crystal & space group & method & formation energy from the elements [eV per atom] \\
\hline
ZnGa2TeO6 & C2/c & r2SCAN & -1.66 \\
Sc4Mg3Co2 & P2/m & r2SCAN & -0.12 \\
BaLaIn6 & Pmm2 & r2SCAN & -0.49 \\
rhombohedral NbHTe2 & R3m, no. 160 & r²SCAN+rVV10 & -0.56 \\
hexagonal Nb4GeB2P & P-6m2, no. 187 & r2SCAN & -0.76 \\
FrV2S4 & Pnnm & r2SCAN & -1.17 \\
monoclinic In3AgSr3 & C2/m, no. 12 & r2SCAN & -0.48 \\
orthorhombic AlNb6Ta & Cmmm, no. 65 & r2SCAN & -0.09 \\